Task: estimate the PBE0-D3(BJ)//ωB97X-D3(BJ) result for gaseous RuBr4 (name: ruthenium tetrabromide) (remark: not checked against measurements; a ground state's spin is unsure).
Answer: adiabatic electron affinity Eea 3.90 eV and vertical detachment energy (VDE) of the anion 4.27 eV

Task: estimate the r2SCAN-D4//ωB97X-D3(BJ) result for gaseous Al(EtCp)Me2 (name: (ethylcyclopentadienyl)dimethylaluminium) (remark: not checked against measurements; the ion is at best metastable).
Answer: electron affinity (adiabatic, anion rearranged) 0.12 eV and vertical detachment energy of the rearranged anion 1.21 eV

Q: What does CCSD(T)//ωB97X-D3(BJ) give for gaseous TaCl4 (name: tantalum tetrachloride) (remark: not checked against measurements; a ground state's spin is unsure)?
A: The adiabatic electron affinity Eea is 1.82 eV and the vertical detachment energy (VDE) of the anion is 2.25 eV.

Task: estimate the B2GP-PLYP-D3(BJ)//ωB97X-D3(BJ) result for gaseous Mo(Me-amd) (name: (N,N'-dimethylacetamidinato)molybdenum) (remark: not checked against measurements; a ground state's spin is unsure).
Answer: adiabatic electron affinity Eea 0.39 eV and vertical detachment energy (VDE) of the anion 0.59 eV

Q: What does PBE0-D3(BJ)//ωB97X-D3(BJ) give for gaseous AlH3(OMe2) (name: (dimethyl ether)trihydridoaluminium) (remark: not checked against measurements; the ion is at best metastable; a dipole-bound anion wouldn't show in this basis)?
A: The adiabatic electron affinity (anion is a weakly bound complex of fragments) is -0.26 eV.

Q: What does ωB97M-V//ωB97X-D3(BJ) give for gaseous Zn(CH2tBu) (name: (neopentyl)zinc) (remark: not checked against measurements)?
A: The adiabatic electron affinity Eea is 0.85 eV.

Task: estimate the PBE0-D3(BJ)//ωB97X-D3(BJ) result for gaseous BMe2(NCO) (name: (isocyanato)dimethylborane) (remark: not checked against measurements; the ion is at best metastable).
Answer: adiabatic electron affinity Eea -0.26 eV and vertical detachment energy (VDE) of the anion 1.33 eV

Task: estimate the r2SCAN-D4//ωB97X-D3(BJ) result for gaseous AlMe2(OiPr) (name: isopropoxodimethylaluminium (DMAI)) (remark: not checked against measurements; the ion is at best metastable).
Answer: adiabatic electron affinity Eea 0.09 eV and vertical detachment energy (VDE) of the anion 0.86 eV